First-principles data

Formula, Space group, Case, Theory, Result
ThCr2Si2-type BaRu2As2(101) slab, I4/mmm, 11.9 Å film, GGA-PBEsol, mean density of states in a window of roughly ±0.2 eV centred on EF 0.666 states/eV per atom
half-Heusler NiMnSb(110) slab, F-43m, 10.3 Å film, r²SCAN, mean density of states in a window of roughly ±0.2 eV centred on EF 0.365 states/eV per atom; degree of spin polarisation around EF 44.41 %; max. atomic spin moment ms 4.036 μ_B
TiAs, P63/mmc, -, PW91, mean density of states in a window of roughly ±0.2 eV centred on EF 0.482 states/eV per atom
Li2PtSb(110) slab, F-43m, 18.0 Å film, r²SCAN, mean density of states in a window of roughly ±0.2 eV centred on EF 0.297 states/eV per atom